Simulation summary

According to r²SCAN+rVV10, SF$_{6}$(ads) on freestanding ML-WS$_{2}$ (not dissociated, surface concentration 0.72E14 cm-2) (remark: not checked against measurements) has an adsorption energy E$_{ads}$ (negative = exothermic) of -0.22 eV. At the rev-vdW-DF2 level, the band of the antisymmetric Mo-C stretch of C bonded to Co, three Mo and O (the higher in wavenumber of 2 such; one mode per cell) at the reacting site after the step CoCp(CO)2 → Co(C5H5)(CO)* + CO* on bare Mo(110) (1.1 nm² cell) (remark: the product may have lower forms) shows a mean internuclear distance r of the bonds taking part in the stretch of 2.129 Å.